Simulation summary

When Ba2LaRu3O9 (P-3m1) is calculated with LDA, the heat of formation is -2.3 eV atom⁻¹.
We ran PBE+U on the europium strontium tin arsenide Eu₂Sr₃Sn₂As₆ (No. 55) and found that its heat of formation is -0.9 eV atom⁻¹.
When the strontium ruthenium tin oxide Sr₂RuSnO₆ (No. 127) is calculated with SevenNet-0 (machine-learned potential), the heat of formation is -2.0 eV atom⁻¹.
When ordered Hg₃P₀.₅Sb₀.₅ (No. 187) is calculated with PET-MAD-S 1.6 (machine-learned potential) (remark: doubtful: it includes the strain energy of another functional's geometry), the heat of formation is 0.4 eV atom⁻¹.
When the potassium bismuth hafnium oxide KBiHf₂O₆ (No. 38) is calculated with SCAN (remark: doubtful: it includes the strain energy of another functional's geometry), the heat of formation is -2.9 eV atom⁻¹.
We ran MACE-MPA-0 (machine-learned potential) on LiCu3O8 (Amm2) and found that its heat of formation is -0.4 eV atom⁻¹.
When TiSiC2 (Pm) is calculated with r2SCAN (remark: doubtful: it includes the strain energy of another functional's geometry), the heat of formation is -0.3 eV atom⁻¹.
When In2Ga3As5 (R3m) is calculated with PBEsol, the heat of formation is -0.2 eV atom⁻¹.
We ran PBEsol on BaNiO₆SbSr (No. 216) and found that its heat of formation is -2.0 eV atom⁻¹.
When the tantalum nitride Ta₄N₅ (No. 87) is calculated with PET-OMAD-S (machine-learned potential), the heat of formation is -1.3 eV atom⁻¹.
When HfSSe (No. 164) (P-3m1 site ordering, fraction of unlike pairs = 38%) is calculated with PBE+D3(BJ), the heat of formation is -1.5 eV atom⁻¹.
We ran PBEsol on AgH₈Li₃N₄ (No. 82) and found that its heat of formation is -0.4 eV atom⁻¹.
When P₂Sb₂Se₃Te₃ (No. 6) is calculated with PBE+D3(BJ), the heat of formation is 0.0 eV atom⁻¹.
When the calcium iron antimonide Ca₃Fe₃Sb₄ (No. 43) is calculated with PBE, the heat of formation is -0.3 eV atom⁻¹.
When C₂SiZr (No. 186) is calculated with vdW-DF-cx, the heat of formation is 0.0 eV atom⁻¹.
We ran optB86b-vdW on In3N2P (P3m1) (remark: doubtful: it includes the strain energy of another functional's geometry) and found that its heat of formation is 0.0 eV atom⁻¹.